- GeSiS₄ (I-4), bismuth on the silicon site, substitution level 1/5: PBE lattice parameter a 5.809 Å, cell parameter along the c axis 9.134 Å, mean dopant–neighbour distance over the 4 closest atoms 2.612 Å, atomic volume change ΔΩ/Ω_0 5.489 %
- GeSi₁₁ (Pmm2), phosphorus on the silicon site (site 2 of 7), substitution level 1/22: r2SCAN lattice parameter a 3.851 Å, b lattice parameter 11.61 Å, cell parameter along the c axis 5.391 Å, mean dopant–neighbour distance over the 4 closest atoms 2.343 Å, atomic volume change ΔΩ/Ω_0 -1.087 %
- TiTaAl₄ (Amm2): PBE lattice parameter a 4.002 Å, b lattice parameter 3.932 Å, cell parameter along the c axis 12.25 Å
- KAu₄Sn₂ (I4/mcm): PBE lattice parameter a 9.078 Å, cell parameter along the c axis 8.374 Å